DFT results

CuBaPSe$_4$ (No. 82), fixed BaCuPS$_4$ cell; HSE06; computed band gap 2.20 eV